Calculated properties

A neutral Va_{Si} center in Cu₂BeSiS₄ (I-42m) (Si-rich growth conditions) was studied in r²SCAN (remark: ends as Be on Si's site beside a vacancy of Be), where its ΔEf equals 2.74 eV. Within r²SCAN, a neutral Va_{Co} center in NiCo₂S₄ (Fd-3m) (Co-rich growth conditions) (remark: ends as Ni on Co's site beside a vacancy of Ni) is found to have a ΔEf of 1.82 eV. A neutral Va_{Si} center in benitoite-type BaSnSi₃O₉ (Si-rich growth conditions) was studied in r²SCAN, where its ΔEf equals 13.17 eV. Within r²SCAN, a neutral Va_{Y} center in CaFe2O4-type SrY₂O₄ (Wyckoff position 4c at (0.08, 0.25, 0.39), Y-rich limit) (remark: ends as Sr on Y's site beside a vacancy of Sr) is found to have a ΔEf of 12.96 eV. Within r²SCAN, a neutral Va_{Sb} center in famatinite Cu₃SbS₄ (Sb-rich growth conditions) (remark: ends as Cu on Sb's site beside a vacancy of Cu) is found to have a ΔEf of 1.44 eV. A neutral Hf vacancy in HfZrAu2 (P4mm) (Hf-rich) was studied in r²SCAN (remark: ends as Au on Hf's site, 3.3 Å from a vacancy of Au), where its ΔEf equals 3.06 eV. A neutral Va_{In} center in AgCuIn₂S₄ (I-4) (2b site (0, 0, 0.5), under In-rich conditions) was studied in r²SCAN (remark: ends as Cu on In's site beside a vacancy of Cu), where its ΔEf equals 2.76 eV. Within r²SCAN+rVV10, a neutral O vacancy in ZrMo2O8 (P-3m1) (site 2d at 1/3 2/3 0.62, O-rich) is found to have a ΔEf of 4.80 eV. Within r²SCAN, a neutral Va_{Si} center in SrTiSi₂O₇ (Cmcm) (Si-rich growth conditions) is found to have a ΔEf of 12.52 eV. Within r²SCAN, a neutral Sb vacancy in Ti5CuSb3 (P63/mcm) (Sb-rich) (remark: ends as Cu on Sb's site beside a vacancy of Cu) is found to have a ΔEf of 2.47 eV. A neutral Va_{Ir} center in Co₂NiIrAl₄ (R-3m) (Ir-rich growth conditions) was studied in r²SCAN (remark: ends as Co on Ir's site beside a vacancy of Co), where its ΔEf equals 2.04 eV. Within r²SCAN, a neutral Sn vacancy in Ag2MgSnS4 (P-42m) (Sn-rich) is found to have a ΔEf of 4.56 eV. Within r²SCAN, a neutral Va_{Si} center in 19H-SiC (1c site (2/3, 1/3, 0.95), Si-rich conditions) is found to have a ΔEf of 7.55 eV. A neutral Va_{Bi} center in NiAs-type RhBi (P6₃/mmc) (Bi-rich growth conditions) was studied in r²SCAN (remark: ends as Rh on Bi's site, 4.9 Å from a vacancy of Rh), where its ΔEf equals 2.08 eV. Within r²SCAN, a neutral Va_{Fe} center in tetragonal MnFeAs (Fe-rich growth conditions) is found to have a ΔEf of 0.10 eV. A neutral Va_{Zr} center in Zr₅Al₄ (P6₃/mcm) (4d site at (1/3, 2/3, 0), Zr-rich limit) was studied in r²SCAN (remark: ends as Al on Zr's site, 4.9 Å from a vacancy of Al), where its ΔEf equals 1.67 eV. Within r²SCAN+rVV10, a neutral In vacancy in In7AlAs8 (F-43m) (site 4a at 0 0 0, In-rich) (remark: ends as As on In's site beside a vacancy of As) is found to have a ΔEf of 3.15 eV. A neutral Va_{Ba} center in KBa₄Sb₃O (I4/mcm) (Ba-rich growth conditions) was studied in r²SCAN+rVV10 (remark: ends as K on Ba's site beside a vacancy of K), where its ΔEf equals 4.12 eV.